DFT results

* intermetallic V3WRu2 in Cmmm, (010) face, film thickness 19.1 Å: HSEsol WF 4.9 eV
* Y3Sc3In2N8 (yttrium scandium indium nitride) in R-3m: sX-LDA calculated maximum gap around the Fermi energy 1.254 eV, calculated energy gap between occupied and unoccupied states 1.254 eV